Computed values

Mo (Im-3m), ordered alloy with Cd on 1 of 16 Mo sites, neutral Mo15Cd cell of symmetry Pm-3m, in tension along [100], other stresses relaxed | DFT (r2SCAN) | length of the most stretched Mo–Mo bond at 0% tensile strain: 3.232 Å | length of the most stretched Mo–Mo bond at 1% tensile strain: 3.269 Å | length of the most stretched Mo–Mo bond at 2.5% tensile strain: 3.325 Å | length of the most stretched Mo–Mo bond at 5% tensile strain: 3.421 Å | length of the most stretched Mo–Mo bond at 7.5% tensile strain: 3.516 Å | length of the most stretched Mo–Mo bond at 10% tensile strain: 3.612 Å